According to DD-RSH-CAM, Y on Al's site in Al2SbAs [P-4m2] (an ordered alloy) has a distance from the Y atom to its nearest neighbour, As (charge 0) of 2.75 Å and a displacement of the Y atom from the lattice site (charge 0) of 0.28 Å.
According to LC-ωPBE-D3(BJ)/SMD//B3LYP-D4, the aqueous reaction H2O + Al(OH)2(OAlCl2(H2O))(H2O) → AlCl2(OH)(H2O) + Al(OH)3(H2O) (undissociated molecules at 1 mol/L in pure water, no explicit solvent) (remark: checked against only a few measurements) has a Gibbs energy of reaction at 25 °C of 42.1 kJ/mol.
At the PBEsol on HSE06 geometries level, Al on Hf's site next to N on O's site in HfO2 [Pca21] (charge -1, spin 1/2, on the O site with 3 Hf at a mean 2.10 Å, about C1 symmetry, nucleus: O with 3 Hf at 2.04 to 2.14 Å, 2.88 Å from the atom with the most spin) (remark: the electron may be partly the host's own) shows an isotropic ¹⁷O hyperfine coupling a of -7.13 MHz, an axial ¹⁷O hyperfine coupling b (A∥ = a + 2b) of -3.77 MHz, a quadrupole coupling eQVzz/h of ¹⁷O of 1.70 MHz and a net spin on the atom (in its Voronoi cell) of 0.023 electrons.
At the r2SCAN level, a Ga atom (bonded to 4 O; 3.50 Å from the defect) at interstitial H (charge -1; as a hydroxyl; nearest metals Zn at 2.3 Å, Zn at 2.4 Å, In at 2.4 Å, Zn at 2.5 Å and Ga at 3.3 Å) in amorphous In-Ga-Zn oxide (In:Ga:Zn = 2:1:2) (remark: such values missed their lab check; a learned potential made the glass; it may ionize in a larger cell; metals trap two of the electrons, and in HSE06 such forms are almost never as stable as charge +1) shows a quadrupole coupling C_Q of ⁷¹Ga of -11.1 MHz and a field-gradient asymmetry η of 0.32.
At the r²SCAN+rVV10 level, polar orthorhombic (Pca21) HfO2 with Si on 3.12% of the cation sites and Ti on 3.12% of the cation sites (stress-free, one quasi-random Hf30SiTiO64 cell, uniform polarization reversal with the polar and spacer layers swapping roles) shows a mean travel of the anions relative to the cations of 0.510 Å and an effective charge of an anion over its travel of -1.93 e.
At the r2SCAN level, fcc Al Σ7 (321)[$\bar{1}$11] symmetric tilt GB with Hg substituted for Al (one Hg atom per 0.30 nm² of GB area, tension normal to the GB at 0 K, lateral lattice parameters fixed, 52-site bicrystal, minimum width 4.9 Å, GB spacing 14 Å, strain relative to the length of the clean bicrystal) (remark: not fully relaxed) shows a radius of the largest void, to the nearest nucleus (at 21% strain) of 3.2 Å and a largest lateral slip between neighbouring atoms (at 21% strain) of 2.3 Å.
At the HSE06-D3(BJ)//r²SCAN+rVV10 level, the etch step (*Sb)2(*SbH)GaBr → the surface without it + GaBr(g) (GaBr leaving; once the site has reacted with 1 HBr) on bare GaSb(110) (1.58 nm² cell) (remark: not checked against measurements; it's only for a move to another site; the saddle may be that of another motion) shows an activation barrier of 2.10 eV, a reverse barrier (from the adsorbed products) of 0.87 eV and an overall barrier (largest rise from any state to a later one, desorption included) of 2.46 eV.
According to RPBE//r²SCAN+rVV10, the etch step HCl(g) → Cl (on 1 In) + H (on 1 P) (HCl splitting its H-Cl bond, starting over In and P) on bare InP(110) slab (computational cell spanning 1.47 nm² in the surface plane) (remark: not checked against measurements) has an adsorption energy before reaction (negative if bound) of 0.04 eV, a reaction energy (from the separated reactants to the product) of -0.83 eV and an energy of the same dissociation (from the separated reactants to its lowest product found, which may be bonded otherwise than in the equation) of -0.99 eV.
According to HSE06, Co on Hf's site in HfSiO4 [I41/amd] (charge -3, spin 1, about C2v symmetry, nucleus: Hf with 8 O at 2.00 to 2.36 Å, 3.4 Å from the atom with the most spin, mean of 2 alike) (remark: hardly checked against measurements for such a metal; the isotropic part lacks core polarization) has a principal ¹⁷⁷Hf hyperfine value (smallest in size) of -0.65 MHz, a principal ¹⁷⁷Hf hyperfine value (middle in size) of -1.00 MHz and a principal ¹⁷⁷Hf hyperfine value (largest in size) of -1.09 MHz.
At the r2SCAN level, interstitial H near the HfSiO$_{4}$/Si(001) interface (0.2 Å into the amorphous HfSiO4 from interface 1, the upper (001) face of Si against HfSiO4, bonded to 1 Hf + 1 Si at charge +1, bonded to 1 Si at charge -1, Fermi level at the VBM of Si, against H2 molecules) (remark: one site in one model; not checked against measurements) shows a formation energy (charge -1) of 1.21 eV.
According to RPBE on r²SCAN geometries, Ru migration by the vacancy mechanism in OsAl [Pm-3m] (on Al's site, paired with a vacancy of Al) (remark: not checked against measurements; in the lowest pair an atom of Os has filled the Al vacancy and left its own site empty) has a solute-vacancy binding energy (positive if they attract) of 0.80 eV.
According to rev-vdW-DF2, an ordered monolayer of the thiol C4H10S (R-SH → RS* + ½ H2, R = butyl) on bare CoSi2(111), ending in a Si-Co-Si trilayer (molecular coverage 4.1 nm⁻², 2 per periodic cell) (remark: this kind of calculation missed its lab check; such changes were mostly too negative) has a change in work function on coating of -1.82 eV.
According to r2SCAN, La incorporated on the Si sublattice (LaSi) in silicon carbodiimide nitride (Si$_{2}$CN$_{4}$) [Aea2] (remark: this charge state isn't settled) has a distance from the La atom to its nearest neighbour, N (charge +3) of 2.30 Å, a displacement of the La atom from the lattice site (charge +3) of 2.36 Å, a distance from the La atom to its nearest neighbour, N (charge 0) of 2.30 Å, a displacement of the La atom from the lattice site (charge 0) of 1.32 Å, a distance from the La atom to its nearest neighbour, N (charge -1) of 2.32 Å and a displacement of the La atom from the lattice site (charge -1) of 1.05 Å.
At the rev-vdW-DF2//r²SCAN+rVV10 level, the reaction Sn-O-H* + SiMe3(NMe2) → Sn-O-SiMe3* + HNMe2 (next cycle's ligand exchange; following O-H* + SnCl4 → O-SnCl3* + HCl and then O-SnCl3* + H2O → O-SnCl2(OH)* + HCl and then O-SnCl2(OH)* + H2O → O-SnCl(OH)2* + HCl and then O-SnCl(OH)2* + H2O → O-Sn(OH)3* + HCl; the grafted Sn is bonded to one O and one OH of the surface) on α-cristobalite SiO2(101) with 4.9 single silanols per nm² (1.63 nm² cell) (remark: r2SCAN+rVV10 missed its lab check on barriers; a barrierless path may exist; a higher saddle may lie on the way; the reference surface relaxed to a lower form; the saddle covers only a later part of the step; the saddle covers only part of the step; the starting fragment isn't quite the equation's) shows a reverse barrier (from the adsorbed products) of 0.69 eV.
According to optB88-vdW//rev-vdW-DF2, the reaction Sc(CH3C(O)CHC(CH2)O)(acac)2* → Sc(acac)2* + CH3C(O)CHC(CH2)O* on Sc/Si-terminated ScSi(010) (axes c < a < b) (acac: acetylacetonate) (remark: the same calculation in rev-vdW-DF2 missed its lab check; the saddle has no imaginary mode on a rigid slab) has an activation barrier from the adsorbed reactant of 0.83 eV.
At the r²SCAN+rVV10//rev-vdW-DF2 level, Si2H6 adsorbed on Si-terminated MnP-type RhSi(011) (axes b < a < c) precovered with 4.4 CH2CHCH2 per nm² (1.58 nm² of surface per periodic cell) (remark: the same calculation in rev-vdW-DF2 missed its lab check on clean surfaces; an adsorbed state may be short-lived) shows an adsorption energy (negative if bound) of -0.37 eV.
According to B3LYP-D4/C-PCM with no outer waters, Mn(C$_{2}$O$_{4}$)$_{2}$(H$_{2}$O)$_{2}$²⁻ (aq) (distorted octahedral, sextet, ligand bound by 4 carboxyl O; ligand, in any protonation state: oxalate) has a O-H bond length of the most positive H of 0.971 Å, a zero-point energy of 259.2 kJ/mol and a coordination number of Mn of 6.
According to r2SCAN, an O atom (bonded to 1 Ga and 3 Zn; 3.28 Å from the defect) at interstitial H (charge -1; as a hydroxyl; nearest metals Zn at 2.5 Å, Ga at 2.5 Å, Zn at 2.5 Å, Ga at 2.6 Å and Ga at 3.0 Å) in a-Ga-Zn-O (cation ratio Ga:Zn = 1:1) (remark: such values missed their lab check; a learned potential made the glass; metals trap two of the electrons; includes a lasting rearrangement of the glass) has a quadrupole coupling C_Q of ¹⁷O of -1.25 MHz and a field-gradient asymmetry η of 0.38.
According to r²SCAN+rVV10//rev-vdW-DF2, SiH$_{3}$SiH$_{2}$ adsorbed on Si-terminated NbSi$_{2}$(10$\bar{1}$2) precovered with 5.2 I per nm² (1.53 nm² of surface per periodic cell) (remark: the same calculation in rev-vdW-DF2 missed its lab check on clean surfaces; the layer rearranges into a higher form than its reference, and a lower one may exist; an adsorbed state may be short-lived; the clean surface was searched harder than the layer) has a change in adsorption energy from the clean surface (positive if weaker) of 0.82 eV.
At the r²SCAN+rVV10 level, a single Hf adatom at a square-microfacet (A-type) step on the Ir(111) surface shows a distance to the nearest Ir atom (at the step's foot) of 2.57 Å, a Bader charge (at the step's foot) of 1.67 e and a magnitude of its Hirshfeld spin moment (at the step's foot) of 0.00 μB.
According to r²SCAN-D4//ωB97X-D3(BJ), gaseous W(CO)5(SMe2) (name: pentacarbonyl(dimethyl sulfide)tungsten) (remark: not checked against measurements) has a vertical ionization energy of 7.73 eV, an adiabatic ionization energy of 7.64 eV, a vertical electron affinity of 0.49 eV, an adiabatic electron affinity (the anion is in loosely held pieces) of 1.01 eV and an anion vertical detachment energy (the anion is in loosely held pieces) of 2.59 eV.
According to transition-state theory on rev-vdW-DF2//r²SCAN+rVV10, the reaction GeH3SiH3(g) + H* → SiH3* + GeH4(g) (exchange with a surface group; the molecule's Si atom gives one of its own H atoms to the leaving group, and takes the surface's) at a surface Si atom on H-passivated Si(001)-2×1 (calculated in a cell of 2.36 square nanometers) (remark: not checked against measurements; a lower path may exist) has a log10 of the rate constant of crossing the barrier in s⁻¹ (from the adsorbed state, 800 °C) of 4.4 and a log10 of the rate constant of crossing the barrier in s⁻¹ (from the adsorbed state, 1000 °C) of 5.8.
At the RPBE//rev-vdW-DF2 level, the reaction SiH2I2* → SiHI2* + H* on Si-terminated tetragonal WSi2(112) precovered with 6.4 CH per nm² (1.24 nm² cell) (remark: the surface itself rearranges; the layer rearranges into a higher form than its reference, and a lower one may exist; any barrier to entering the layer is left out; the saddle is mainly another motion than the bond's breaking) shows an energy of the transition state relative to the gas-phase reactant of 1.06 eV.
At the PBEsol level, ZrO$_{2}$:(Si,Ce) in the polar Pca2₁ phase, on 6.25% and 6.25% of cation sites respectively (zero external stress, random alloy modelled by one Zr$_{28}$Si$_{2}$Ce$_{2}$O$_{64}$ SQS) (remark: not checked against measurements) shows a calculated band gap (counting any defect levels) of 1.98 eV.
According to rev-vdW-DF2, the reaction HCl* → Cl* + H* on Ru/Si-terminated CsCl-type RuSi(110) precovered with 6.2 P per nm² (0.97 nm² of surface per periodic cell) has a Cl-H distance in the transition state (breaking bond) of 1.53 Å, a magnitude of the transition state's imaginary frequency (rigid slab) of 333 cm-1, a net Bader charge on the adsorbate in the transition state of -0.21 e and a zero-point correction to the forward barrier of -0.07 eV.
At the r²SCAN ΔSCF level, an O atom (neighbours Ga at 1.96 Å (which has 5 O), Ga at 1.98 Å (5 O), In at 2.23 Å (5 O), In at 2.29 Å (5 O); 3.21 Å from the defect) at interstitial H (charge -1; as H on metal; nearest metals Ga at 1.8 Å, In at 2.1 Å, In at 2.4 Å, In at 3.3 Å and Ga at 3.5 Å) in amorphous In-Ga oxide (In:Ga = 1:2) (remark: not checked against measurements; a learned potential made the glass; usually not the lowest form at this charge; includes a lasting rearrangement of the glass; without the cell's charged background, about 0.2 eV higher per unit of positive charge) shows a core-level O 1s binding-energy shift (relative to its element's mean in the defect-free film) of -0.67 eV.
According to B3LYP-D4/C-PCM, the first transition state in the aqueous oxidation of the Si-Si bond of SiH2-SiH2 in the ring SiH2(SiH2)4 (a cluster model of amorphous silicon) by H2O2 (3 further explicit waters, etchant at 1 mol/L, multistep oxidation; at this point: Si-O forms and 2 H transfers) has a Si-Si distance (bond to the leaving group) of 2.363 Å, a magnitude of the imaginary frequency of 297 cm-1, a Si-O distance (forming bond) of 2.120 Å and an angle between the forming bond and the bond to the leaving group of 84 degrees.
At the r²SCAN ΔSCF on r²SCAN+rVV10 geometries level, a Cl atom (bonded to Al) of intact adsorbed AlCl3 on bare GaN(10-10) (coverage 1.01 per nm²) (remark: its lab check passed, but had no case like this; at best metastable, as a reacted form is lower) shows a core-level Cl 2p3/2 binding energy (from the vacuum level of the adsorbate-free surface, calibrated to one measured line) of 204.09 eV.
At the PBEsol on rescaled r²SCAN geometries level, F$_{\mathrm{i}}$ diffusion in tungsten hemicarbide (W$_{2}$C) [P$\bar{3}$1m] (remark: not checked against measurements; reaching this path from the most stable site may cost more) shows a migration barrier for diffusion within the (001) plane (without zero-point energy) of 1.04 eV and a migration barrier for diffusion within the (001) plane (with zero-point energy from r2SCAN) of 1.04 eV.
At the ωB97M-V/SMD//B3LYP-D4 with no outer waters level, [MoO(C$_{2}$H$_{4}$NO$_{2}$)(OH)$_{2}$(H$_{2}$O)] in water (distorted octahedral, doublet, ligand bound by 1 amine N and 1 carboxyl O; ligand, in any protonation state: glycinate) shows a spin population on Mo of 0.98.
According to LAK on r²SCAN geometries, an O atom (bonded to 2 In and 1 Ga; 2.53 Å from the defect) at an O vacancy holding one H (charge -1; as H on metal; the missing O was bonded to 2 In and 2 Ga; nearest metals In at 1.9 Å, Ga at 2.1 Å, In at 2.2 Å, Ga at 2.3 Å and Ga at 3.4 Å) in a-In-Ga-O (cation ratio In:Ga = 2:1) (remark: such values missed their lab check; a learned potential made the glass; it may ionize in a larger cell; metals trap two of the electrons, and in HSE06 such forms are almost never as stable as charge +1; includes a lasting rearrangement of the glass) has a quadrupole coupling C_Q of ¹⁷O of 4.84 MHz.
According to r²SCAN with half a core hole, an O atom (neighbours Zn at 1.92 Å (which has 4 O), Zn at 2.00 Å (4 O), In at 2.21 Å (5 O), In at 2.23 Å (6 O)) in InGaZnO$_{4}$ (amorphous, low density, 5.24 g/cm³) (quenched, defect-free, sample ID 5, 1 eV broadening applied, energy calibrant: measured ZnO peak) (remark: such values missed their lab check; a learned potential made the glass) has an onset of the O K-edge absorption (where the cross-section reaches 0.25 Mb) of 532.20 eV, a centroid of the O K-edge absorption (over 528 to 548 eV) of 538.78 eV, a peak energy of the O K-edge absorption (1st of 2 peaks) of 535.5 eV and a peak energy of the O K-edge absorption (2nd of 2 peaks) of 538.6 eV.